Calculations on Al at the Si position complexed with an O monovacancy in zircon (ZrSiO4) (lowest formation energy configuration for each q) with DD-r2SCAN (remark: not checked against measurements) yield a (+1/0) defect level above the top of the valence band of 4.54 eV, a pressure dependence of the (+1/0) level above EV, d(ET − EV)/dP of -10 meV/GPa and a pressure dependence of the (+1/0) level depth below EC, d(EC − ET)/dP of 37 meV/GPa. Calculations on the surface reaction SiH3CH3(a) → CH3(a) + SiH3(a) on Si-terminated NbSi2(10-12) with I preadsorbed at 5.2 atoms nm⁻² (slab cell with a surface area of 1.53 nm²) with rev-vdW-DF2 (remark: not checked against measurements; the surface itself rearranges; an adsorbed state may be short-lived; the layer rearranges into a higher form than its reference, and a lower one may exist) yield a ΔE of reaction with adsorbates at infinite separation of -0.62 eV. Calculations on the HCl* dissociation step to Cl* + H* on RhAl(110), Al/Rh termination, 6.9 Cl per nm² precoverage (slab cell with a surface area of 1.01 nm²) with optB88-vdW//rev-vdW-DF2 (remark: not checked against measurements; an adsorbed state may be short-lived) yield a ΔE of reaction with adsorbates at infinite separation of -0.82 eV. Calculations on MoCp2Cl2 adsorbed on Mo(110) precovered with 1.7 (Cp) per nm² (1.75 nm² cell) with rev-vdW-DF2 (remark: this method missed its lab check on clean surfaces; an adsorbed state may be short-lived) yield a chemisorption or physisorption energy (negative if bound) of -2.54 eV. Calculations on a Si atom (in C5H14OSbSiTe; bonded to 3 C and Te) of the adsorbed product of the step O-Sb(OEt)2* + Te(SiMe3)2 → O-Sb(OEt)(Te(SiMe3))* + SiMe3(OEt) (earlier: Sb(OEt)3 binds at O-H and loses OEt as EtOH) on SiO2(101) (α-cristobalite, single SiOH: 4.9 nm⁻²) (adsorbed at an areal density of 0.61/nm²) with r2SCAN ΔSCF on r2SCAN+rVV10 geometries (remark: its lab check passed, but had no case like this; the product may have lower forms; less sure, as electrons probably drifted into a level that the hole pulls down) yield a Si 2p3/2 core-level binding energy (CLBE, from the surface's pre-adsorption vacuum level, aligned to one measured peak) of 105.98 eV, a Si 2p3/2 chemical shift referenced to the substrate's own Si 2p3/2 line of -2.67 eV and a Si 2p3/2 XPS shift due to final-state effects, measured from the substrate's own peak of -0.93 eV. Calculations on a Ga substitutional complexed with the vacancy in diamond-cubic germanium (at the measured lattice, charge 0, spin 1/2, about Cs symmetry, nucleus: Ge with 4 Ge at 2.45 to 2.46 Å, 4.15 Å from the atom with the most spin, mean of 2 alike) with HSE06 (remark: sensitive to the k-mesh) yield a spin-up minus spin-down electron count in the atom's Voronoi cell of 0.035 electrons, a s-orbital spin population in the atom's PAW sphere of 0.004 electrons, a p-projected spin magnetization within the atom's PAW sphere of 0.017 electrons and an integrated d spin density inside the atomic PAW sphere of 0.001 electrons. With HSE06 on r2SCAN geometries, we obtain for an O atom (bonded to 1 In and 2 Ga at 1.85 to 2.11 Å) in non-crystalline In–Ga–Zn oxide with [In]:[Ga]:[Zn] = 2:3:1 (defect-free quenched configuration #5) (remark: such values missed their lab check; a learned potential made the glass) a ¹⁷O NMR quadrupolar coupling parameter C_Q of -2.82 MHz. With binary-encounter-Bethe (BEB) theory on G0W0 levels//ωB97X-D3(BJ), we obtain for gaseous TiCpMe (name: (cyclopentadienyl)(methyl)titanium) (remark: not checked against measurements) an electron-impact total ionization cross section (TICS) at 8 eV of 0.226 Å², an electron-impact total ionization cross section (TICS) at 10 eV of 1.01 Å², an electron-impact total ionization cross section (TICS) at 12 eV of 2.27 Å², an electron-impact total ionization cross section (TICS) at 15 eV of 4.67 Å², an electron-impact total ionization cross section (TICS) at 20 eV of 8.93 Å² and an electron-impact total ionization cross section (TICS) at 30 eV of 14.9 Å². With DD-r2SCAN, we obtain for Ti at the Mo position in 2H-molybdenum(IV) sulfide in No. 194 (net spin moment: 0 μB for charge 0, 1 μB for charge -1) (remark: such values missed their lab check) a relaxation energy in charge state 0, from the equilibrium geometry of charge state -1 of 0.01 eV, a Huang–Rhys factor S for relaxation in charge state 0 from the geometry of charge state -1 of 0.24, a 1D effective phonon energy ħΩ, charge 0, 0/-1 CCD of 29 meV, a relaxation energy in charge state -1, from the equilibrium geometry of charge state 0 of 0.01 eV, a Huang–Rhys factor S for relaxation in charge state -1 from the geometry of charge state 0 of 0.23 and a 1D effective phonon energy ħΩ, charge -1, 0/-1 CCD of 29 meV. Calculations on the transition state of the gas-phase protolysis Ru(C2H5)Cp(CO)2 + H2O2 → Ru(OOH)Cp(CO)2 + C2H6 (singlet channel, step 1 out of 2) with ωB97X-D3(BJ) yield a Ru-C internuclear distance for the bond broken in going from reactants to products of 2.36 Å, a Ru–C Mayer BO (bond cleaved in the reaction) of 0.53, a H-O internuclear distance for the bond broken in going from reactants to products of 1.39 Å, a H–O Mayer BO (bond cleaved in the reaction) of 0.30, a Ru–O separation for the bond created by the reaction of 2.91 Å and a Mayer bond index of the Ru-O bond that the reaction creates of 0.09. With HSE06 on r2SCAN+rVV10 geometries, we obtain for zb Al0.75Sc0.25N with 4.17% anion substitution by As (zero pressure, one Al36Sc12N46As2 SQS) (remark: this method missed its lab check) a calculated band gap Eg (counting any defect levels) of 2.98 eV. Calculations on an F atom (bonded to Mo; one of 6 alike) of intact adsorbed MoF6 on bare GaAs(110) surface (adsorbed at an areal density of 0.74/nm²) with HSE06 ΔSCF on r2SCAN+rVV10 geometries (remark: its lab check passed, but had no case like this; less sure, as electrons probably drifted into a level that the hole pulls down) yield a F 1s core-level binding energy (CLBE, from the surface's pre-adsorption vacuum level, aligned to one measured peak) of 689.64 eV.